{"compound": "Hf2Co2Zn", "space_group": "P4/mbm", "system": "(100) surface", "method": "DFT-r2SCAN", "electron work function [eV]": 4.13}
{"compound": "Y2V2O7", "space_group": "Fd-3m", "method": "DFT-r2SCAN", "ρ_calc [g/cm3]": 5.21, "energy above the convex hull of competing phases [meV per atom]": 47, "cohesive energy of the solid [eV per atom]": 6.64, "DOS(EF) [per eV per atom]": 0.08}
{"compound": "ScRh₂Sn₂", "space_group": "P4/nmm", "method": "DFT-r2SCAN", "ρ_calc [g/cm3]": 8.11, "energy above the convex hull of competing phases [meV per atom]": 268, "cohesive energy of the solid [eV per atom]": 4.81, "DOS(EF) [per eV per atom]": 0.63}
{"compound": "Ti2BeSi2", "space_group": "C2/m", "method": "DFT-r2SCAN", "volume per atom [Å³/atom]": 13.3}